At the r2SCAN+rVV10 level, Zr3SeCl7 [P3m1] shows a m*_DOS (electrons) of 6.2 m0, a conduction band effective density of states N_c at 300 K of 3.9e+20 cm⁻³, an energy distance to the next-lowest conduction band with the same spin orientation of 0.19 eV, a hole effective mass m_p* of 8.5 m0, a hole DOS effective mass of 8.7 m0 and an effective density of states in the valence band at 300 K of 6.5e+20 cm⁻³.

At the r2SCAN+rVV10 level, KIn2Br3 [I4/mmm] shows a m*_DOS (electrons) of 0.93 m0, a conduction band effective density of states N_c at 300 K of 2.3e+19 cm⁻³, an energy of the next conduction band above the lowest one of 0.06 eV, a hole effective mass m_p* of 0.44 m0, a hole DOS effective mass of 1.6 m0 and an effective density of states in the valence band at 300 K of 5e+19 cm⁻³.